H-capped Si(111) (one H per top Si) after extra H uptake of 6.9 per nm², recoil ejection of H from the surface, 4.243 eV primary knock-on atom H in the topmost position, 1 H–Si bond to the slab, directed along the normal toward vacuum, 1.15 nm² cell, 0 K, one simulation
functional: r²SCAN molecular dynamics
ΔE_pot(t = 1.94 fs): 0.63 eV
ΔE_pot(t = 4.16 fs): 1.84 eV
ΔE_pot(t = 7.02 fs): 2.88 eV
ΔE_pot(t = 11.61 fs): 3.44 eV
ΔE_pot(t = 20.76 fs): 3.80 eV

a-HfO2 with each replaced O exchanged for 2 Br, 0.8 per nm², starting from the bare surface, recoil ejection of HfBr from the surface, single trajectory, E_recoil = 20.77 eV, HfBr with its bridging ligands kicked collectively along the outward normal, 5 Hf–O + 1 Br–Hf bonds to the surface, Hf depth 1.65 Å below the top atom, cell area 1.19 nm², 0 K
functional: r²SCAN molecular dynamics
remark: a learned potential made the glass
ΔE_pot(t = 14.45 fs): 1.74 eV
ΔE_pot(t = 28.78 fs): 3.79 eV
ΔE_pot(t = 43.64 fs): 5.65 eV
ΔE_pot(t = 58.91 fs): 6.74 eV
ΔE_pot(t = 76.95 fs): 8.66 eV
ΔE_pot(t = 95.16 fs): 9.43 eV

adsorbate-free Si0.5Ge0.5(100) with p(2×2) dimer buckling, one impact of a neutral 15 eV Ar atom, incidence angle 0° from the normal, aimed 0.1 Å from the highest Si, line passing an Si (depth 0.9 Å) at 0.10 Å and an Ge (depth 3.1 Å) at 1.97 Å, 0 K, depths below the host's topmost atom, negative if above
functional: r²SCAN molecular dynamics
remark: one trajectory, not a mean
ΔE_pot(t = 294.9 fs): 8.63 eV
ΔE_pot(t = 504.6 fs): 5.29 eV

α-Al2O3(0001) slab with O exchanged for 2 F at a density of 5.1 per nm², starting from the clean surface, recoil ejection of AlF from the surface, centre-of-mass kick of 7.644 eV on AlF along the outward normal, anchored by 2 Al-O and 2 Al-F bonds, Al lying 1.15 Å under the highest atom, 1.37 nm² cell, 0 K, one trajectory
functional: r²SCAN molecular dynamics
remark: may be off, as the trajectory didn't conserve energy well
ΔE_pot(t = 231.74 fs): 6.16 eV

restructured bare β-Si3N4(0001) surface, one impact of a neutral 35 eV Ar atom, polar angle 0°, aim offset 0.1 Å from the middle of the largest open gap between the top atoms, incoming line 0.24 Å from N (1.7 Å below top) and 1.54 Å from Si (1.9 Å below top), 0 K substrate, depths below the host's highest atom, negative above it
functional: r²SCAN molecular dynamics
remark: one trajectory, not a mean
ΔE_pot(t = 1 fs): -0.02 eV
ΔE_pot(t = 6 fs): 0.29 eV
ΔE_pot(t = 11.1 fs): 2.62 eV
ΔE_pot(t = 16.6 fs): 11.15 eV
ΔE_pot(t = 17.9 fs): 12.70 eV
ΔE_pot(t = 25.7 fs): 15.35 eV

α-quartz SiO2(0001) (9.7 geminal Si–OH per nm²) modified with HF at 1.4 nm⁻², recoil ejection of H2O from the surface, H2O with no covalent bonds to the surface and its H outermost, kicked as a whole along the outward normal with 0.7655 eV, 1.44 nm² cell, 0 K, single trajectory
functional: r²SCAN molecular dynamics
remark: may be off, as the trajectory didn't conserve energy well
ΔE_pot(t = 19.3 fs): 0.12 eV
ΔE_pot(t = 38.8 fs): 0.30 eV
ΔE_pot(t = 62.8 fs): 0.46 eV
ΔE_pot(t = 91.3 fs): 0.56 eV